| formula | symmetry | case | theory | electronic density of states near the Fermi level (within about 0.4 eV) [states/eV per atom] |
|---|---|---|---|---|
| FeRuSi4 | Pmma | 2 + 2 superlattice | r2SCAN | 0.340 |
| NiIn2 | I4/mcm, #140 | - | HSE06 | 0.316 |